tetragonal ZrH2(101)/tetragonal Sr3Ti2O7(001) interface / r2SCAN+rVV10 with HSE06 band edges (remark: this method failed a lab check: a barrier's change between two metals on one substrate) / ΦBn -0.01 eV / ΦBp 3.47 eV
Be0.8Ti0.2O1.2 on a 4H-SiC substrate / r2SCAN with hybrid band edges (remark: a learned potential made the glass; this method failed a lab check: barrier for electrons) / electron tunneling barrier 0.57 eV
Au(001)/YOF(0001) (rhombohedral oxyfluoride structure) interface / r2SCAN+rVV10 with HSE06 band edges / ΦBn 3.99 eV
hexagonal Ta2AlC(0001)/tetragonal BaSrTi2O6(100) [perovskite (110)] interface / r2SCAN+rVV10 with HSE06 band edges (remark: this method failed a lab check: a barrier's change between two metals on one substrate) / ΦBn 0.08 eV / ΦBp 3.23 eV
Yb contact to Ge(001) / r2SCAN with HSE06 band edges / ΦBn 0.26 eV / ΦBp 0.39 eV
Cr3Si contact to InGaP2(110) / r2SCAN with HSE06 band edges (remark: this method failed a lab check: a barrier's change between two contacts on one III–V crystal; this method failed a lab check: a barrier's change between two nitrides or other such compounds on Si or Ge) / ΦBn 0.65 eV / ΦBp 1.08 eV
V3Si contact to Si(111), with interfacial Se / r2SCAN with HSE06 band edges (remark: this method failed its lab check) / ΦBn 0.58 eV / ΦBp 0.54 eV
Mo2C on GaN(10-10) / r2SCAN with HSE06 band edges (remark: this method failed its lab check) / ΦBn 0.75 eV / ΦBp 2.40 eV
TixZr1−xO2 (x = 0.6) on a 4H-SiC substrate / r2SCAN with hybrid band edges (remark: a learned potential made the glass; this method failed a lab check: barrier for electrons) / electron tunneling barrier -0.311 eV
La5Si3 on Si(001), with segregated Zn / r2SCAN with HSE06 band edges (remark: this method failed its lab check) / ΦBn 0.26 eV / ΦBp 0.86 eV
hexagonal Zr5Si3(0001)/cubic Ge(111) interface / r2SCAN+rVV10 with HSE06 band edges (remark: this method failed a lab check: a barrier's change between two metals on one substrate) / ΦBn 0.37 eV / ΦBp 0.30 eV
B2 HoRh(110)/orthorhombic YCuS2(100) interface / r2SCAN+rVV10 with HSE06 band edges (remark: this method failed a lab check: a barrier's change between two metals on one substrate; 4f levels left out) / ΦBn 0.61 eV / ΦBp 2.04 eV
bcc Cr(110)/cubic RbGeI3(110) interface / r2SCAN+rVV10 with HSE06 band edges (remark: this method failed a lab check: a barrier's change between two metals on one substrate) / ΦBn 0.82 eV / ΦBp -0.46 eV
TiGa3 on AlSb(001) / r2SCAN with HSE06 band edges (remark: this method failed its lab check) / ΦBn 0.98 eV / ΦBp 0.59 eV
monoclinic Co2Al9(101)/tetragonal AlGaAs2(100) [zincblende (110)] interface / r2SCAN+rVV10 with HSE06 band edges (remark: this method failed a lab check: a barrier's change between two metals on one substrate) / ΦBn 0.93 eV / ΦBp 0.82 eV
La0.7Ca0.3O1.35 on a GaN substrate / r2SCAN with hybrid band edges (remark: a learned potential made the glass; this method failed a lab check: barrier for electrons) / electron tunneling barrier 1.498 eV